Computed values

[PBEsol+U+SOC] CsRbCdNiF₆ (space group F4̄3m) (remark: not the ground state; doubtful: it includes the strain energy of another functional's geometry): energy of mixing from Rb2CdNiF6 and Cs2CdNiF6 in the Fm-3m structure = 2.244 meV/atom